First-principles data

formula	system	functional	remark	result
Σ = 3 asymmetrical [1-10] tilt boundary (110)/(114) in b.c.c. tantalum	-	r2SCAN	not checked against measurements; may depend on the cell's size	W_sep (work of separation) 4.39 J/m^2
[1-210](10-12) STGB of hcp Ru	-	RPBE	not checked against measurements	W_sep (work of separation) 4.80 J/m^2
Σ41 (910)[001] symmetric tilt grain boundary in fcc Al	-	r2SCAN	not checked against measurements; the work of separation may be too high; may not be converged; may depend on the cell's size	W_sep (work of separation) 1.68 J/m^2
diamond-structure Ge asymmetric tilt GB (Σ = 3, GB planes (55-1) and (117), tilt axis [1-10])	-	r2SCAN	not checked against measurements; may not be converged; may depend on the cell's size	W_sep (work of separation) 1.96 J/m^2
Σ21 (541)[-111] symmetric tilt grain boundary in diamond-cubic Si	-	HSE06	not checked against measurements; may depend on the cell's size	W_sep (work of separation) 2.86 J/m^2
Σ3 (111)[1-10] symmetric tilt grain boundary in CsCl-type RuAl	-	RPBE	not checked against measurements	W_sep (work of separation) 3.87 J/m^2
Σ9 (771)/(-5-57)[1-10] asymmetric tilt grain boundary in rock-salt TiN	-	r2SCAN	not checked against measurements; a lower structure may exist	W_sep (work of separation) 3.51 J/m^2
the fcc Cu(111) / 3 F atoms per nm² / fcc Cu(111) junction	listed from the bottom up, close-packed rows parallel, the two leads aligned	RPBE	the same calculation in r2SCAN missed its lab check; an idealized interface; the parted faces rebuild	W_sep,min 1.50 J/m^2